When orthorhombic YbPdZn in Pnma is calculated with r2SCAN meta-GGA, the ε″ (interband, 3 eV) is 7.6 and the ε″ (interband, 5 eV) is 3.8. When orthorhombic Ca4Al3Ge in Pmm2 is calculated with r2SCAN meta-GGA, the ε″ (interband, 3 eV) is 9.3 and the ε″ (interband, 5 eV) is 6.0. We ran r2SCAN+U on monoclinic Sr3CoMn2O9 in C2/m and found that its ε″ (interband, 3 eV) is 4.9 and its ε″ (interband, 5 eV) is 2.9. When hexagonal HfCuAl in P-62m is calculated with r2SCAN meta-GGA, the ε″ (interband, 0.5 eV) is 43, the ε″ (interband, 0.75 eV) is 45, the ε″ (interband, 1 eV) is 47, the ε″ (interband, 1.25 eV) is 38, the ε″ (interband, 1.5 eV) is 30 and the ε″ (interband, 2 eV) is 22.